{"formula": "SrSn3", "sg": "R-3m", "xc": "DFT-r2SCAN", "volume per atom [Å3/atom]": 30}